Computed values

PBEsol ΔSCF on r2SCAN+rVV10 geometries run on adsorbate-free Ru(0001), surface Ru atom (bonded to 9 Ru, and to 2 C of the adsorbate; level with the adsorbate-free surface's top heavy atom) beside intact adsorbed benzotriazole, adsorbed at a surface density of 0.99 × 10¹⁴ per cm² (remark: its lab check passed, but had no case like this) finished: Ru 3d5/2 core-electron binding energy (CEBE) from EF on a scale anchored to one measured line = 279.71 eV, Ru 3d5/2 core-level shift with respect to the substrate line = -0.28 eV